crystal & space group & system & measured & theory & result \\
\hline
fcc elemental silver & - & - & bulk modulus = 100 GPa (fcc, commercial purity) & AM05 & bulk elastic modulus 114 GPa \\
Ag$_{2}$I$_{3}$ & R-3c, No. 167 & under an applied pressure of 2 GPa & - & GFN1-xTB (tight binding) & average volume per atom 31.1 Å³/atom \\
SnGe$_{2}$Si$_{3}$N$_{8}$ & Pm, No. 6 & -1% [001] uniaxial strain & - & DFT-PBE & average volume per atom 12.2 Å³/atom \\
Hf$_{4}$ZrTa$_{5}$Si$_{6}$ & P3, No. 143 & +2.4% biaxial strain parallel to (0001) & - & DFT-PBE & electronic density of states near the Fermi level (within about 0.4 eV) 0.636 states/eV per atom \\
rhodochrosite (MnCO3) & R-3c & -1.5% biaxial strain in the (10-10) plane, other dimensions held & - & MACE-MPA-0 (machine-learned potential) & energy relative to the unstrained structure 3.396 meV per atom; average in-plane normal stress (+ tensile, − compressive) -3.385 GPa \\
In4GaAl2P7 & R3m & - & - & MACE-MPA-0+D3(BJ) (machine-learned potential) & average volume per atom 23.4 Å³/atom \\
NaMnAs & P4/nmm & - & ordered moment = 4.01 μB (PbFCl type, for Mn, extrapolated to 0 K) & DFT-r2SCAN & largest single-site spin moment (m$_{max}$) 3.923 Bohr magnetons \\
BaNi$_{2}$AsSb & I4mm, No. 107 & - & - & DFT-r2SCAN & electronic density of states near the Fermi level (within about 0.2 eV) 0.654 states/eV per atom \\